DFT results

LC-ωPBE-D3(BJ)/SMD//B3LYP-D4 predicts that the aqueous cleavage of the Ti-N bond of Ti(OH)3-NHTi(OH)3 (a cluster model of the oxidised surface of a nitride of Ti) by HO2⁻ (keeping its O-O bond) (3 extra explicit H2O, [etchant] = 1 M, incoming ligand coordinates to the metal first) (remark: this method missed its lab check; the change with temperature is unreliable; a lower path may exist; the metal has fewer neighbors than in many solids, so may react far more easily than its film; the metal may hold too few waters; ωB97M-V's barriers on metals are below measured ones; forms with a further bridge, which can be much lower, were left out) has a log10 of the per-bond transition state theory rate in s⁻¹ at 80 °C in 1 M etchant of 6.7.
ωB97M-V/C-PCM//B3LYP-D4 gives Si-Si scission by F⁻(aq) (Si model cluster: SiH(OH)2-SiH3) (1 M etchant, 3 more waters treated explicitly, associative channel) (remark: this method missed its lab check; the change with temperature is unreliable) a log10 of the per-bond transition state theory rate in s⁻¹ at 80 °C in 1 M etchant of 6.6.